Computed values

Calculations on a (110)-oriented ordered W0.1Mo0.9 surface (space group P4/mmm) (8.9 Å slab) with hybrid DFT (HSE06) (remark: doubtful: it includes the strain energy of another functional's geometry) yield an E_surf of 3.33 J m⁻². Calculations on the (100) surface of beryllium silver tin sulfide (BeAg2SnS4) (space group I-42m) (7.9 Å slab) with HISS (remark: doubtful: it includes the strain energy of another functional's geometry) yield an E_surf of 0.82 J m⁻².